Computed values

gas-phase oxidative addition Ru(cymene) + HI → RuH(cymene)I, cymene: p-cymene by PBE0-D3(BJ)//ωB97X-D3(BJ) (ωB97X-V for some structures) (remark: the same calculation in ωB97M-V missed its lab check on activation energies) -> 298 K activation enthalpy for the triplet channel measured from the separated-reactant asymptote -72.5 kJ mol⁻¹
the gas-phase reaction SeH(NCO) → Se + HNCO by ωB97M-V//PBE0-D3(BJ) (remark: not checked against measurements; the products need a change of spin) -> ΔH‡_298K for a single step 176.4 kJ mol⁻¹, one-step activation free energy at 298 K and 1 bar 176 kJ mol⁻¹, one-step activation free energy at 500 K and 1 bar 177 kJ mol⁻¹, one-step activation free energy at 700 K and 1 bar 177 kJ mol⁻¹
gas-phase reaction InH2(SMe) → InH + MeSH by PBE0-D3(BJ) (remark: not checked against measurements) -> ΔH‡_298K for a single step 173.3 kJ mol⁻¹, entropy change from reactants to transition state at 298 K and 1 bar, one step -1 J/(mol K)
gas-phase reaction HfCp2Me2 + HF → HfCp2MeF + CH4 by ωB97M-V//PBE0-D3(BJ) (remark: not checked against measurements; the reactants first form a complex; the barrier from the reactants' complex may be much higher) -> enthalpy of activation, ΔH‡, at T = 298 K for a single step, with separated reactants as the zero of enthalpy -0.4 kJ mol⁻¹, one-step free-energy barrier at T = 298 K and p = 1 bar, measured from the isolated reactants 45 kJ mol⁻¹, one-step free-energy barrier at T = 500 K and p = 1 bar, measured from the isolated reactants 76 kJ mol⁻¹, one-step free-energy barrier at T = 700 K and p = 1 bar, measured from the isolated reactants 107 kJ mol⁻¹
gas-phase conversion of TaF5 to Ta(SiCl3)F4 via silylation by SiHCl3 with release of HF by CCSD(T)//ωB97X-D3(BJ) (remark: not checked against measurements; the saddle lies below the separated products; its basis overbinds saddles with such heavy atoms, so the barrier is probably too low) -> activation enthalpy at 298 K relative to the separated reactants on the singlet surface 179.5 kJ mol⁻¹
abstraction MoOCl3(g) + CH3(g) → MoOCl2(g) + CH3Cl(g) by ωB97M-V//ωB97X-D3(BJ) (remark: this method missed its lab check on activation energies) -> 298 K activation enthalpy for the triplet channel measured from the separated-reactant asymptote 30.3 kJ mol⁻¹
the gas-phase reaction SbH2Me → SbH + CH4 by ωB97M(2)//PBE0-D3(BJ) (remark: not checked against measurements; the products need a change of spin) -> ΔH‡_298K for a single step 186.9 kJ mol⁻¹
gas-phase reaction Mo(CH2CHCH2)4 → Mo(CH2CHCH2)2(CH2CHCH) + CH3CHCH2 by ωB97M(2)//PBE0-D3(BJ) (remark: the same calculation in ωB97M-V missed its lab check on main-group barriers) -> activation enthalpy ΔH‡ at 298 K, one step 235.8 kJ mol⁻¹